First-principles data

rev-vdW-DF2 predicts that the Rh(100) slab with a single I-for-Rh substitution at 1.8 Å depth (remark: this method missed its lab check on pure metals; metastable, as the impurity lies over 1 eV lower away from the site) has an incorporation energy of I in place of Rh (I supplied by gaseous HI minus ½ H2, displaced atom going to crystalline Rh) of 1.90 eV and an E_seg (vs. equivalent site 3.7 Å deep, negative when this site is preferred) of -0.29 eV.
RPBE on rescaled rev-vdW-DF2 geometries predicts that Sb in place of one Mo atom 3.1 Å below the Si-terminated tetragonal MoSi2(112) surface (remark: the same calculation in rev-vdW-DF2 missed its lab check on pure metals; metastable, as a structure with a displaced host atom lies lower) has an E_subst for Sb replacing Mo, with μ(Sb) = E(SbH3, gas) − (3/2)E(H2, gas) and μ(Mo) = E(solid Mo) per atom of 3.54 eV and an E_seg (vs. equivalent site 5.0 Å deep, negative when this site is preferred) of -1.00 eV.